Calculated properties

Task: estimate the DFT-PBEsol result for the (10-10) hexagonal Zn6AgZr2 surface (P6/mmm) (13.1 Å film).
Answer: surface formation energy 1.76 J/m^2

Task: estimate the DFT-HSE06 result for the (010) orthorhombic TaSr2RbO5 surface (Immm) (12.5 Å film).
Answer: mean nearest-neighbour distance 2.174 Å, geometric slab thickness excluding atomic radii 11.57 Å and shortest interatomic distance 1.910 Å

Q: What does DFT-HSE06 give for the (110) surface of Ta2WMn (Fm-3m) (11.1 Å film) (remark: doubtful)?
A: The vacuum work function is 4.87 eV.

Task: estimate the MEAM (force field) result for hexagonal Ni5Mn (P-62m).
Answer: second-order elastic constant C44 68.11 GPa, Poisson's ratio (Voigt–Reuss–Hill average) 0.309, polycrystalline longitudinal elastic wave velocity vl 5.826 km s⁻¹, transverse elastic wave velocity in the polycrystal 3.064 km s⁻¹ and Debye temperature derived from elastic moduli 455.8 K